Formula, Space group, Functional, Remark, Result
K3GdP2, Ibam, r2SCAN+rVV10 shifted to the HSE06 gap, -, refractive index at 589 nm (along a) 2.63; refractive index at 589 nm (along b) 2.73; refractive index at 589 nm (along c) 2.90
rhombohedral lithium thallium calcium chloride (LiTlCa2Cl6), "R3, rhombohedral", r2SCAN+rVV10 shifted to the HSE06 gap, -, onset of direct absorption at 1 per μm 5.22 eV; calculated onset above band gap 0.03 eV; onset of direct absorption at 10 per μm 5.71 eV; direct absorption at 589 nm 0.00 per μm; efficiency of an ideal solar cell 0.5 μm thick by direct absorption 0.0 %
monoclinic lanthanum platinum germanide (La2PtGe), "P2_1/m, monoclinic", r²SCAN, -, interband ε2 (0.5 eV) 35; interband ε2 (0.75 eV) 34; interband ε2 (1 eV) 30; interband ε2 (1.25 eV) 24; interband ε2 (1.5 eV) 21; interband ε2 (2 eV) 18
cubic iridium copper silicide (Ir2CuSi), "Fm-3m, cubic", r²SCAN, -, states at Fermi level with spin-orbit coupling 0.31 per eV per atom; cohesive energy with spin-orbit coupling 5.66 eV/atom
dyscrasite (Ag3Sb), "Pmm2, orthorhombic", r²SCAN, "metallic, and in good metals electrons carry most of the heat", electronic thermal conductivity by Wiedemann Franz at 300 K (PBEsol + spin-orbit coupling) 40 W/(m K); bulk over shear modulus 4.98; longitudinal sound speed 3.31 km/s; transverse sound speed 1.32 km/s; mean sound speed 1.49 km/s; Debye temperature 164 K; minimum lattice thermal conductivity 0.45 W/(m K)
Pd2ZnIn2, P-3m1, r²SCAN, -, nearest neighbours (Pd–Zn) 2.65 Å; nearest neighbours (Pd–In) 2.77 Å
tetragonal tungsten aluminum silicide (WAlSi), "I4mm, tetragonal", r²SCAN, -, field gradient Vzz (W) -5.25 ×10²¹ V/m²; field gradient's asymmetry (W) 0.00; field gradient Vzz (Al) -1.94 ×10²¹ V/m²; field gradient's asymmetry (Al) 0.00; quadrupole coupling size (Al) 6.89 MHz; highest NQR line (Al) 2.07 MHz
rhombohedral Ca-Ag-Sn compound CaAg9Sn2, "R-3m, rhombohedral", r²SCAN, -, unscreened plasma energy of free electrons 4.59 eV; least unscreened plasma energy over polarisations 4.39 eV; lowest plasmon 8.46 eV; plasmonic quality −ε1/ε2 at 633 nm 1.5; sunlight absorbed by an opaque piece 25 %; daylight through a 10 nm film 33 %